First-principles data

With RPBE//rev-vdW-DF2, we obtain for the reaction Ni(acac)2* + H* → Ni(acac)* + Hacac* on Al-terminated Ni2Al3(10-11) (Hacac: acetylacetone (enol), acac: acetylacetonate) (remark: this method puts whole depositions too far uphill) a reaction energy (each species adsorbed separately) of -0.74 eV.

Calculations on the reaction ZrI* + H* → Zr* + HI* on Si-terminated ZrSi2(021) (axes c < a < b) with r2SCAN+rVV10//rev-vdW-DF2 (remark: this method puts whole depositions too far uphill) yield a reaction energy (each species adsorbed separately) of 2.64 eV.

With r2SCAN+rVV10//rev-vdW-DF2, we obtain for the surface reaction SiH₃Cl* → SiH₂Cl* + H* on CsCl-type RuSi (110), Ru/Si-terminated, carrying 7.2 Cl per nm² beforehand (0.97 nm² cell) (remark: not checked against measurements; the layer rearranges into a higher form than its reference, and a lower one may exist) a reaction energy (each species adsorbed separately) of -0.10 eV.

With RPBE//rev-vdW-DF2, we obtain for the reaction Ir(EtCp)* → Ir* + (EtCp)* on Ir(100) (remark: this method puts whole depositions too far uphill) a reaction energy (each species adsorbed separately) of 0.51 eV.